Simulation summary

Calculations on RhAlCu2O4 (P2/m, no. 10) with r²SCAN yield a net magnetic moment of 0.00 μB per atom.